According to DFT-r2SCAN, Al_{i} diffusion in orthorhombic TiSi (Pnma, no. 62) (b < c < a) has a magnetic moment of Al at the transition state of 0 Bohr magnetons, a defect relaxation volume in the saddle-point configuration of 25.8 Å³, a d_min(Al-Si) at the TS of 2.40 Å and a d_min(Al-Ti) at the TS of 2.58 Å.